First-principles data

a free pair of neutral sulfur and calcium atoms (lowest electronic state found, head-on collision, by centre-of-mass energy) was studied in scalar-relativistic CCSD(T) (remark: not checked against measurements; less sure, as one determinant describes the pair poorly), where its closest-approach distance at 30 eV equals 1.238 Å.
A Si vacancy ($\mathrm{V_{Si}}$) in ZrSiO$_4$ [I4$_1$/amd] (charge -3, spin 1/2, about Cs symmetry, nucleus: Si with 4 O at 1.62 to 1.63 Å, 3.74 Å from the atom with the most spin) was studied in r2SCAN on HSE06 geometries (remark: this charge is never the stable one; the isotropic part lacks core polarization), where its ²⁹Si a$_{iso}$ equals -26.8 MHz and its silicon-29 dipolar hyperfine coupling constant (A∥ − A$_{iso}$)/2 equals -2.91 MHz.
Within r2SCAN+rVV10, WF6 adsorbed on amorphous SiO2 with 4.1 OH per nm² (coverage 0.69 per nm², intact) (remark: one small patch, and a learned potential made the glass; the surface is metastable, as it has a lower form; at best metastable, as a reacted form is lower in r2SCAN+rVV10) is found to have a d$_{min}$(F_ads···H_surf), nonbonded of 2.20 Å and a maximum change in W–F bond length upon adsorption of 0.029 Å.
rocksalt MgO with 8 Mg replaced by Ca in a supercell of 16 formula units (one quasi-random cell, stress-free) was studied in GGA-PBEsol (remark: not checked against measurements), where its energy relative to 0.5 rock-salt MgO + 0.5 rock-salt CaO equals 198.6 meV per formula unit.
An In atom (neighbours O at 2.12, 2.15, 2.17, 2.17, 2.18 and 2.20 Å; nearest metal In at 3.15 Å; 2.85 Å from the defect) at interstitial H (charge +1; as a hydroxyl; nearest metals In at 2.5 Å, In at 2.6 Å, In at 2.7 Å, In at 2.7 Å and In at 2.7 Å) in amorphous In$_2$O$_3$ was studied in r²SCAN (remark: such values missed their lab check, which had only other elements; a learned potential made the glass), where its QCC C_Q for In-115 equals -103 MHz and its electric-field-gradient (EFG) asymmetry η equals 0.45.
The reaction [C2H5O]* + Hf(OtBu)4 → OtBu* + [C2H5O]Hf(OtBu)3 (Hf(OtBu)4 = tetrakis(tert-butoxo)hafnium) at a full inhibitor layer of ethanol (bound by EtOH → C2H5O* + ½ H2; 5.7 per nm²), less one molecule per cell, on bare Ru(0001) surface (1.57 nm² cell) was studied in r2SCAN+rVV10 (remark: not checked against measurements; an unconfirmed saddle), where its apparent barrier (transition state vs. separated reactants) equals 0.81 eV and its activation barrier from the adsorbed state equals 1.72 eV.
Within rev-vdW-DF2, scission of OSiO* into SiO* and O* on the (011) face of PtSi terminated by Si (axes b < a < c) is found to have a length of the breaking O-Si bond in the transition state of 2.25 Å, an absolute value of the transition-state imaginary frequency, frozen slab of 91 1/cm, a net adsorbate charge at the transition state from Bader analysis of -1.63 e and a ZPE(TS) − ZPE(reactant state) of -0.05 eV.
Within HSE06 on r2SCAN geometries, an O atom (bonded to 2 Ga and 1 Zn; 2.67 Å from the defect) at an O vacancy holding one H (charge -1; as H on metal; the missing O was bonded to 2 In and 1 Ga; nearest metals In at 1.4 Å, In at 1.8 Å, Ga at 2.3 Å, Zn at 3.4 Å and Zn at 3.4 Å) in non-crystalline In–Ga–Zn oxide with [In]:[Ga]:[Zn] = 1:3:2 (remark: such values missed their lab check; a learned potential made the glass; metals trap two of the electrons, and in HSE06 such forms are almost never as stable as charge +1) is found to have an electric quadrupole coupling constant C_Q of the O-17 nucleus of 5.44 MHz.
Within harmonic transition-state theory on r2SCAN+rVV10//rev-vdW-DF2, the elementary step SiI$_4$* → SiI$_3$* + I* at the Ni/Si-terminated (111) surface of NiSi (remark: the same calculation in rev-vdW-DF2 missed its lab check on barriers; the saddle is mainly another motion than the bond's breaking) is found to have a log₁₀ of the forward rate constant k$_f$ (s⁻¹) at 200 °C of 11.9, a log₁₀ of the forward rate constant k$_f$ (s⁻¹) at 300 °C of 12.0, a log₁₀ of the forward rate constant k$_f$ (s⁻¹) at 400 °C of 12.1, a lg(k$_{rev}$/s⁻¹) at 300 °C, site-normalised, unit coverages of -6.5 and a log10 of the reaction probability per gas-surface collision at 300 °C of 0.0.
the reaction Sc(MeCp)3* → Sc(MeCp)2* + (MeCp)* on Al/Sc-terminated Al3Sc(111) was studied in harmonic transition-state theory on optB88-vdW//rev-vdW-DF2 (remark: the same calculation in rev-vdW-DF2 missed its lab check on barriers; only an estimate, as no saddle converged), where its log₁₀ of the forward rate constant k$_f$ (s⁻¹) at 200 °C equals 4.1, its log₁₀ of the forward rate constant k$_f$ (s⁻¹) at 300 °C equals 5.6, its log₁₀ of the forward rate constant k$_f$ (s⁻¹) at 400 °C equals 6.6, its lg(k$_{rev}$/s⁻¹) at 300 °C, site-normalised, unit coverages equals -0.2 and its log10 of the reaction probability per gas-surface collision at 300 °C equals 0.0.
Within r2SCAN ΔSCF on r2SCAN+rVV10 geometries, a C atom (bonded to 4 C) of intact adsorbed tBuCOOH on bare Mo(110) (coverage 0.89 per nm²) (remark: not checked against measurements) is found to have a core-level C 1s binding-energy shift (relative to C bonded to 4 C in gaseous tBuCOOH, after adding the adsorbate-free surface's work function) of -1.26 eV, an initial-state part of the C 1s shift (relative to C bonded to 4 C in gaseous tBuCOOH, after adding the adsorbate-free surface's work function) of 0.71 eV and a final-state (screening) part of the C 1s shift (relative to C bonded to 4 C in gaseous tBuCOOH, after adding the adsorbate-free surface's work function) of -1.97 eV.
The reaction pyridine → C5H4N* + H* (by C-H scission) on a-WO$_3$ with 4.1 OH/nm² (W native oxide model) (1.46 nm² cell) was studied in HSE06-D3(BJ)//r2SCAN+rVV10 (remark: not checked against measurements; one patch of a glass that a learned potential made), where its ΔE, separated reactants → adsorbed products equals 0.41 eV.